Within DFT (r2SCAN), Ag₃GaO₅Si (space group Pna2₁) is found to have a net moment of 0.00 μB/atom.
Al₂Fe₄GeSi (space group P1) was studied in DFT (r2SCAN), where its volume equals 12.3 Å³/atom.